MoS₂, isolated sheet, +1.5% uniaxial strain along a shortest lattice vector by REBO (force field) => min. optical phonon freq. at Γ (imag. as negative) 281.7 cm-1
HfGeSi₂O₈ [Immm, No. 71] by SevenNet-0 (machine-learned potential) => min. optical phonon freq. at Γ (imag. as negative) 70.07 cm-1
Pb7S4Se3 [R-3m] by PET-OMat-S (machine-learned potential) => min. optical phonon freq. at Γ (imag. as negative) 20.67 cm-1
wurtzite SiGe [P63mc], +1% biaxial strain in the (0001) plane by GFN1-xTB (tight binding) => min. optical phonon freq. at Γ (imag. as negative) 63.22 cm-1
BN, isolated sheet, +1.5% biaxial strain in its plane by DFT (PBE) => min. optical phonon freq. at Γ (imag. as negative) 804.5 cm-1
RbHSO₄ [P2₁/c, No. 14] by MACE-MPA-0 (machine-learned potential) => min. optical phonon freq. at Γ (imag. as negative) 30.13 cm-1
AlS, isolated sheet, on the lattice of GaS by DFT (r2SCAN) => min. optical phonon freq. at Γ (imag. as negative) 90.15 cm-1
ordered AlSb₀.₂₅As₀.₇₅ [P4̄3m, No. 215] by DFT (PBE) => min. optical phonon freq. at Γ (imag. as negative) 82.32 cm-1